Computed values

Within MS1, the (110) surface plane of MgHfIr2 (space group Fm-3m) (11.2 Å slab) (remark: doubtful: it includes the strain energy of another functional's geometry) is found to have a surface energy of 2.3 J/m².
BaRh2GaAs (space group I4mm) was studied in DFT-r2SCAN, where its density of states within about 0.4 eV of the Fermi level equals 0.314 states/eV per atom.
Within DFT-PBEsol, manganese incorporated on the tin sublattice (Mn_{Sn}) in Sn2TiO4 (space group P42/mbc) (substitution level 1/8) is found to have a net spin moment of the cell of 5 μB and a largest spin moment on one atom of 3.846 μB.
Within CAM-B3LYP, Na2MgCoF6 (space group R3) is found to have an elastic constant C44 of 41.08 GPa, a highest zone-centre vibration of the computed cell of 509.8 cm⁻¹, a largest spin moment on one atom of 2.729 μB, a Poisson's ratio (Hill average) of 0.302, a longitudinal speed of sound in a polycrystal of 6.141 km/s and a transverse speed of sound in a polycrystal of 3.273 km/s.
Within PET-MAD-S 1.6+D3(BJ) (machine-learned potential), Hg2InSe (space group C2/m) is found to have a shear modulus (Hill average) of 6.81 GPa, a Young's modulus (Hill average) of 18.48 GPa, a Poisson's ratio (Hill average) of 0.357, a longitudinal speed of sound in a polycrystal of 1.855 km/s, a transverse speed of sound in a polycrystal of 0.874 km/s and an elastic Debye temperature of 96.76 K.
The (101) surface of BiNbO4 (space group I41/a) (9.6 Å film) was studied in DFT-HSE06, where its mean distance to the nearest neighbour equals 1.913 Å, its distance between the film's outermost nuclei equals 8.522 Å and its shortest distance between two atoms equals 1.749 Å.
A two-dimensional (2D) nanosheet of CoI3 (space group R-3) (number of layers: 2) was studied in rVV10 (remark: doubtful), where its hole mass (harmonic mean over directions) equals 2.414 m_e.
Within DFT-r2SCAN, KAuBr3 (space group C2/m) is found to have a shortest distance between two atoms of 2.430 Å.